formula, symmetry, system, functional, remark, Q at fixed vacancy concentration [eV]
ScAl, Pm-3m, "Ta migration by the vacancy mechanism, on Al's site, paired with a vacancy of Al", r2SCAN, "this method missed its lab check; the whole cell distorts, so it may depend on the cell's size; an upper bound", 3.05
Ni2Al3, P-3m1, "vacancy-mediated migration of Pd, on the Al sublattice, in a pair with one Al vacancy", PBEsol on r²SCAN geometries, the same calculation in r2SCAN missed its lab check, 0.89